Calculated properties

| compound | system | theory | largest force drawing Ru back toward the surface [eV/Å] | ruthenium height increase Δh at peak force [angstrom] | exit angle relative to the surface normal as the ruthenium breaks free [°] | lateral KE of the ejected Ru as it comes clear [eV] | kinetic energy of the substrate when Ru clears the surface [eV] | largest slab-atom displacement at the moment the ejected Ru comes clear [angstrom] |
|---|---|---|---|---|---|---|---|---|
| clean RuAl(110) | recoil ejection of Ru from the surface, kick along the outward normal to the Ru atom, which has 4 Ru-Ru and 6 Ru-Al bonds to the surface and is outermost, 1.00 nm² cell at 0 K, one trajectory after a recoil of 7.863 eV | r2SCAN molecular dynamics | 2.69 | 1.18 | 0 | 0.00 | 0.38 | 0.16 |